Simulation summary

rhombohedral LaAlO3 (space group R-3c), Mg on Al's site next to interstitial H, in its lowest form at each charge / hybrid DFT (HSE06) (remark: rough, as the host's stress is far from linear; it may have changed its form; not checked against measurements) / E_form(ε = +1%) − E_form(ε = 0), uniaxial σ ∥ [100], q = -2, E_F = E_V, lowest-energy orientation: -255 meV